Simulation summary

4H-silicon carbide, defect pair of a vanadium-on-Si substitution and a P-on-C substitution, 4H polytype, charge +1, Cs but nearly C3v symmetry, atom: the defect's P, with 3 Si and 1 V as neighbours
functional: r2SCAN
single-atom (Einstein) wavenumber (stiffest axis, with all other atoms held): 452 cm-1
single-atom (Einstein) wavenumber (middle axis, with all other atoms held): 448 cm-1
single-atom (Einstein) wavenumber (softest axis, with all other atoms held): 434 cm-1

β-gallium oxide, S$_\text{O}$, charge +2, at a 3-fold site of O, C1 symmetry, atom: the defect's S, with 1 O and 3 Ga as neighbours
functional: RPBE at r2SCAN's lattice
single-atom (Einstein) wavenumber (stiffest axis, with all other atoms held): 439 cm-1